* orthorhombic nickel monosilicide [No. 62], cleavage fracture on (010) planes, MnP-type, b < a < c, cleaved between atomic layers 1.67 Å apart, both faces terminated by Ni and Si: r²SCAN+rVV10 on r²SCAN geometries (remark: not checked against measurements) relaxed work of separation (both faces together, in the 1×1 cell) 4.61 J/m², rigid work of separation (both faces together, unrelaxed) 4.83 J/m², peak traction (in rigid separation, estimated at r2SCAN's peak opening) 33.1 GPa
* amorphous form of InGaZnO4, In atom (bonded to 5 O; 3.91 Å from the defect) at an O vacancy (charge +2; the missing O was bonded to 1 Ga and 2 Zn; nearest metals Zn at 2.6 Å, Zn at 2.8 Å, Zn at 2.9 Å, Ga at 2.9 Å and Ga at 3.5 Å): LAK on r²SCAN geometries (remark: such values missed their lab check, which had only other elements; a learned potential made the glass; the sign means little, as η is near 1) quadrupole coupling C_Q of ¹¹⁵In -249 MHz
* intermediate of the gas-phase reaction WCl5 + Si(NH2)4 → W(NHSi(NH2)3)Cl4 + HCl, doublet, whose only reacting bonds are the old H-N and the new W-N; second reactant: a molecular model of an amino group; surface modeled: silicon nitride: PBE0-D3(BJ)//ωB97X-D3(BJ) (ωB97X-V for some structures) (remark: not checked against measurements; strong spin-orbit coupling is left out) enthalpy at 298 K relative to the separated reactants -49.5 kJ/mol
* amorphous In-Ga-Zn oxide (In:Ga:Zn = 3:1:1), Zn atom (neighbours O at 1.99, 1.99 and 2.00 Å; H at 1.78 Å; nearest metal In at 3.10 Å; 1.78 Å from the defect) at an O vacancy holding one H (charge +1; as H on metal; the missing O was bonded to 1 In and 3 Zn; nearest metals In at 2.0 Å, Zn at 2.1 Å, Zn at 2.2 Å, Zn at 2.7 Å and Zn at 3.2 Å): HSE06 ΔSCF on r²SCAN geometries (remark: not checked against measurements; a learned potential made the glass; without the cell's charged background, about 0.2 eV higher per unit of positive charge) core-level Zn 2p binding-energy shift (relative to its element's mean in the defect-free film) 0.63 eV
* bare Ru(0001) surface, (cyclopentadienyl)tris(dimethylamido)hafnium adsorbed on a full inhibitor layer of HCOOH (bound by HCOOH → CHO2* + ½ H2; 7.6 per nm²), less one molecule per cell,, 1.57 nm² of surface per supercell: rev-vdW-DF2//r²SCAN+rVV10 (remark: not checked against measurements) molecular adsorption energy (negative if bound) -0.88 eV
* gas-phase reaction Ta(NEt)Br3 → Ta(NEt)Br2 + Br: r²SCAN-D4//PBE0-D3(BJ) bond dissociation enthalpy at 298 K 411.3 kJ/mol
* monoclinic ZrO2 [P21/c], La migration by the interstitial mechanism, path: the lowest for long-range travel along one line, charge +3: GGA-PBEsol (remark: a rival form or path lies close; not checked against measurements) migration volume (positive if pressure raises the barrier) -4.0 Å³, slope of the migration barrier with tensile biaxial strain in the (001) plane 175 meV/%, slope of the migration barrier with tensile strain under uniaxial stress along [100] 56 meV/%
* 3C-SiC [F-43m], Te on C's site: G₀W₀@r²SCAN + r²SCAN relaxation energies (remark: an unsure finite-size correction; not converged with the cell's size; not checked against measurements) transition level above valence band (+2/+1) 1.98 eV
* free-standing (011) slab of polar orthorhombic (Pca21) HfO2 with 8 cation layers, in-plane lattice biaxially strained by +1.5%, c is the polar axis, negative face decorated with H⁺ and positive face with OH⁻, each at 1 per 38 Å²: r²SCAN+rVV10 (remark: not checked against measurements) mean bond length of O bound to 2 cations (at the polarization's negative face) 2.06 Å, mean Bader charge of O bound to 2 cations (at the polarization's negative face) -1.32 e, mean bond length of O bound to 3 cations (at the polarization's negative face) 2.12 Å, mean Bader charge of O bound to 3 cations (at the polarization's negative face) -1.32 e, mean bond length of OH bound to 2 cations (at the polarization's negative face) 2.20 Å, mean Bader charge of OH bound to 2 cations (at the polarization's negative face) -0.71 e
* gas-phase electron-impact dissociative ionization CuHF + e⁻ → H⁺ + CuF + 2e⁻: r²SCAN-D4//ωB97X-D3(BJ) (remark: not checked against measurements) thermochemical threshold energy at 0 K 15.73 eV
* freestanding (101)-oriented tetragonal ZrO2 (P42/nmc) thin film with a thickness of 6 cation layers, indexed on a 3.6 × 3.6 × 5.2 Å cell, bare, doped with 1 Al for Zr and 1 interstitial H per 45 Å² cell, dopants in the second cation layer: LDA on r²SCAN+rVV10 geometries (remark: not checked against measurements) solution energy (taking up corundum and H2O and giving off monoclinic ZrO2) 0.809 eV per Al, change on doping in the vacuum-level step (face near the dopants minus far face) -0.25 eV
* silicon [No. 227], ordered alloy with Ge substituting for 1 of 32 Si atoms, Si31Ge (I-43m), uncharged cell, pure shear stress on (111) along [11-2], other stresses zero: r²SCAN strain normal to the plane (at 1.4% shear strain) 0.0 %, strain normal to the plane (at 3.5% shear strain) 0.0 %, strain normal to the plane (at 7% shear strain) 0.1 %, strain normal to the plane (at 10.5% shear strain) 0.1 %, strain normal to the plane (at 14% shear strain) 0.2 %, strain normal to the plane (at 17.5% shear strain) 0.1 %
* an extra Al atom in amorphous NbN, relaxed from the largest voids, mean over sites: RPBE on r²SCAN geometries (remark: the same calculation in r2SCAN missed its lab check; a learned potential made the glass; the glass settled further at some sites; single hops understate the barrier to diffusion) barrier of the easiest single hop 1.47 eV, solution energy at the easiest hop's saddle (against bulk Al) 1.58 eV
* α-cristobalite SiO2(101) with 4.9 single silanols per nm², ordered monolayer of the aminosilane C11H19NSi (O-H* + R-SiMe2(NMe2) → O-SiMe2R* + HNMe2, R = benzyl), 2.45 molecules per nm², 2 per cell: BEEF-vdW on rev-vdW-DF2 geometries (remark: not checked against measurements) reaction energy per molecule (from the uncoated surface and the gas, negative if favourable) -1.14 eV
* gaseous 4-methylamino-3-penten-2-one (Hacnac), N atom (bonded to H and 2 C; donating an H bond to O), isolated, in vacuum: r²SCAN on r²SCAN+rVV10 geometries Bader charge of N (ground state) -1.35 e, Bader charge of N (with the core hole, counting its charge) -1.32 e
* clean TiO2(110) (rutile), reaction Ti* + 4 HCOOH(g) → Ti vacancy holding 4 H + Ti(HCOO)4(g) at a top Ti atom (originally bonded to 5 O), periodic surface cell, 1.15 nm² in area: rev-vdW-DF2//r²SCAN+rVV10 (remark: r2SCAN+rVV10 missed its lab check on which materials etch; sensitive to the slab's thickness) overall reaction energy per atom removed -0.70 eV
* zinc-blende GeSi, interstitial P, alloy with ordered site occupancies, in the most stable geometry found along its diffusion pathway: HSE (remark: a rival form or path lies close; not checked against measurements) relaxation volume (charge +1, Fermi level at the valence band top) 22.1 Å³, relaxation volume (charge +1, Fermi level at the conduction band bottom) 19.3 Å³
* gas-phase ion-pair formation e⁻ + HfCpBr → HfCp⁺ + Br⁻ + e⁻: PBE0-D3(BJ)//ωB97X-D3(BJ) (remark: not checked against measurements; a ground state's spin is unsure) thermochemical threshold energy at 0 K 7.46 eV
* BCl3 adsorbed on bare W(110), coverage 0.88 per nm², intact: r²SCAN+rVV10 (remark: at best metastable, as a reacted form is lower in r2SCAN+rVV10) deformation energy of the surface 0.19 eV, deformation energy of the adsorbate 1.97 eV, interaction energy of the deformed adsorbate and surface -4.51 eV, nonlocal dispersion term of the adsorption energy -0.54 eV, zero-point energy change on adsorption -0.01 eV, highest harmonic wavenumber of the adsorbate 595 cm-1
* second intermediate species formed as HF splits the germanium–oxygen bond of Ge(OH)3-OGe(OH)3 (a cluster mimicking GeO2) in aqueous solution, 3 further explicit waters, etchant at 1 mol/L, associative path; at this point: adduct: ωB97M-V/SMD//B3LYP-D4 Ge-O Wiberg bond order (bond to the leaving group) 0.39, intrinsic atomic orbital charge on the central Ge 1.79 e, intrinsic atomic orbital charge on the leaving O -0.81 e, Ge-F Wiberg bond order (new bond) 0.52
* gas-phase reaction Al(CH3CH(CH3)O)(CH3)2 + Si(NH2)4 → Al(NHSi(NH2)3)(CH3)2 + CH3CH(CH3)OH, second reactant: a molecular model of an amino group; surface modeled: silicon nitride: ωB97M-V//ωB97X-D3(BJ) Eckart tunneling factor at the highest transition state (100 °C) 1, Eckart tunneling factor at the highest transition state (200 °C) 1, Eckart tunneling factor at the highest transition state (300 °C) 1, Eckart tunneling factor at the highest transition state (400 °C) 1
* gaseous ZrF2(OH), name: difluoro(hydroxo)zirconium: r²SCAN-D4//ωB97X-D3(BJ) (remark: not checked against measurements) vertical ionization energy 7.58 eV, adiabatic ionization energy 7.29 eV, vertical electron affinity 0.49 eV, adiabatic electron affinity 0.60 eV, anion vertical detachment energy 0.86 eV
* trigonal In4Li5 [No. 164], crystal structure from r2SCAN: HSE06 + Boltzmann transport with a constant mean free path (remark: the same calculation in r2SCAN missed its lab check) apparent carrier density from the size of the mean Hall coefficient at 295 K 0.804 ×10²² cm⁻³, Hall mobility at 295 K per nm of mean free path 3.17 cm²/(V s)
* CH3O adsorbed on the Al/Ni-terminated NiAl(110) surface: rev-vdW-DF2 net Bader charge on the adsorbate -0.87 e, work function change on adsorption (one adsorbate per 0.94 nm²) -0.63 eV, highest harmonic wavenumber of the adsorbate 3027 cm-1
* H-transfer step from adsorbed C2H4 to the Cu(111) surface, C2H4* → CH2CH* + H*: RPBE//rev-vdW-DF2 (remark: not checked against measurements) reaction energy (each species adsorbed separately) 0.81 eV
* amorphous 1:3:6 indium-gallium-zinc oxide, O atom (bonded to 1 Ga and 3 Zn; 3.02 Å from the defect) at an O vacancy (charge 0; the missing O was bonded to 4 Zn; nearest metals Zn at 1.6 Å, Zn at 1.7 Å, Zn at 1.8 Å, Zn at 1.9 Å and Zn at 2.7 Å): r²SCAN (remark: not checked against measurements; a learned potential made the glass; with the core hole its sign may differ) initial-state O 1s binding-energy shift (relative to its element's mean in the defect-free film) 0.06 eV, initial-state O 1s binding-energy shift (relative to the same atom without the defect) -0.03 eV
* an extra In atom in amorphous Si4O5N2, charge +1, mean over cells: r²SCAN+rVV10 on r²SCAN geometries (remark: not checked against measurements; a learned potential made the glass) barrier to migrate 10 Å from its lowest site 2.14 eV
* bare α-Al2O3(0001), F atom (bonded to Al of the surface; 2.2 Å above the adsorbate-free surface's top heavy atom) of reacted WF6 (split into F4W (on Al and O) and 2 × F (on Al)), coverage 0.73 per nm²: PBEsol ΔSCF on r²SCAN+rVV10 geometries (remark: not checked against measurements; other products may be lower) core-level F 1s binding-energy shift (relative to F bonded to W in gaseous WF6) -4.33 eV
* aqueous-phase reaction of H3PO4 with the borosilicate glass cluster model SiF3-OB(OH)3⁻ that breaks the Si–O bond, explicit solvation by 3 further H2O, 1 mol dm⁻³ etchant, by an associative mechanism: ωB97M-V/SMD//B3LYP-D4 (remark: this method missed its lab check) Gibbs energy of the third intermediate relative to the separated reactants (adduct, 25 °C) -12.3 kJ/mol, Gibbs energy of the fourth intermediate relative to the separated reactants (adduct, 25 °C) 10.3 kJ/mol, Gibbs energy of the fifth transition state relative to the separated reactants (Si-O breaks, 25 °C) 11.8 kJ/mol, Gibbs energy of the product complex relative to the separated reactants (25 °C) -3.3 kJ/mol
* layered hexagonal (held flat) GaN with Mg on 12.5% of the cation sites and Si on 12.5% of the cation sites, stress-free, one quasi-random Ga36Mg6Si6N48 cell: r²SCAN (remark: not checked against measurements) energy relative to the wurtzite phase 432.9 meV per formula unit
* amorphous In-Ga-Zn oxide (In:Ga:Zn = 1:3:2), O atom (bonded to 2 Ga and 1 Zn at 1.86 to 1.90 Å), defect-free, quenched sample 3: r²SCAN (remark: such values missed their lab check; a learned potential made the glass) quadrupole coupling C_Q of ¹⁷O 6.15 MHz, field-gradient asymmetry η 0.48
* gaseous TaCl(OMe), name: chloro(methoxo)tantalum: ωB97M-V//ωB97X-D3(BJ) (remark: a ground state's spin is unsure; spin-contaminated) Ta 6s share of the orbital emptied by vertical ionization 58 %, Ta 5d share of the orbital emptied by vertical ionization 40 %, root-mean-square radius of the orbital emptied by vertical ionization 1.7 Å